Calculations on cubic SbTi$_3$ with WC yield a density of states within about 0.4 eV of the Fermi level of 1.514 states/eV per atom.
Calculations on a neutral native Ba interstitial in BaF$_6$InV (P3m1, No. 156) (27-atom supercell) with r²SCAN+D3(BJ)-ATM yield a net spin moment of the cell of 8 μB and a largest spin moment on one atom of 2.160 μB.
With HSE06, we obtain for a (110) slab of NiRuSc$_2$ (P4/mmm, No. 123) (9.0 Å thin film) a work function of 3.91 eV.
With PET-OMAD-S+D3(BJ) (machine-learned potential), we obtain for a (010) slab of CdMg$_2$Se$_3$ (Cc, No. 9) (6.3 Å thin film) a surface energy of 0.66 J/m2.
With r²SCAN+rVV10, we obtain for Ni$_2$PdSe$_2$ (C2/m, No. 12) a density of states within about 0.4 eV of the Fermi level of 0.695 states/eV per atom.
With rMS-RPBEl, we obtain for BaInPt$_2$ (P6$_3$/mmc, No. 194) (remark: doubtful) a density of states within about 0.2 eV of the Fermi level of 0.400 states/eV per atom.
Calculations on a (10$\bar{1}$1) slab of AuPd$_2$Sn$_4$ (R$\bar{3}$m, No. 166) (3.7 Å thin film) with r2SCAN yield a density of states within about 0.2 eV of the Fermi level of 0.656 states/eV per atom.
With HSE06, we obtain for a neutral Nb vacancy in ordered Ta$_{0.8}$Nb$_{0.2}$ (I4/m, No. 87) (25-atom supercell, Nb-rich conditions) (remark: doubtful: it includes the strain energy of another functional's geometry) a formation energy of 3.04 eV.